Calculated properties

We ran r²SCAN on monoclinic La$_{3}$ONSe$_{2}$ (C2/m, no. 12) and found that its mean phonon frequency (La) is 126 cm-1, its mean phonon frequency (O) is 328 cm-1, its mean phonon frequency (N) is 413 cm-1 and its mean phonon frequency (Se) is 121 cm-1.
When AgMn2InSe4 (I-42m) is calculated with r2SCAN+rVV10, the mean phonon frequency (Ag) is 75 cm-1, the mean phonon frequency (Mn) is 161 cm-1, the mean phonon frequency (In) is 124 cm-1 and the mean phonon frequency (Se) is 146 cm-1.
When tetragonal Ti$_{2}$Cu (I4/mmm, no. 139) is calculated with r²SCAN, the mean phonon frequency (Ti) is 224 cm-1 and the mean phonon frequency (Cu) is 122 cm-1.
We ran r²SCAN on monoclinic KNa$_{3}$WO$_{5}$ (C2/m, no. 12) and found that its mean phonon frequency (K) is 126 cm-1, its mean phonon frequency (Na) is 220 cm-1, its mean phonon frequency (W) is 194 cm-1 and its mean phonon frequency (O) is 431 cm-1.
We ran r2SCAN+rVV10 on K4CdCl6 (R-3c) and found that its mean phonon frequency (K) is 111 cm-1, its mean phonon frequency (Cd) is 105 cm-1 and its mean phonon frequency (Cl) is 141 cm-1.
When hexagonal Gd$_{3}$NiAlS$_{7}$ (P6$_{3}$, no. 173) is calculated with r²SCAN, the mean phonon frequency (Gd) is 101 cm-1, the mean phonon frequency (Ni) is 151 cm-1, the mean phonon frequency (Al) is 343 cm-1 and the mean phonon frequency (S) is 241 cm-1.
We ran r²SCAN on trigonal Ba$_{3}$ZrSn$_{2}$O$_{9}$ (P$\bar{3}$m1, no. 164) and found that its mean phonon frequency (Ba) is 106 cm-1, its mean phonon frequency (Zr) is 238 cm-1, its mean phonon frequency (Sn) is 220 cm-1 and its mean phonon frequency (O) is 380 cm-1.
When CdPt3O6 (Cmmm) is calculated with r²SCAN, the mean phonon frequency (Cd) is 135 cm-1, the mean phonon frequency (Pt) is 189 cm-1 and the mean phonon frequency (O) is 521 cm-1.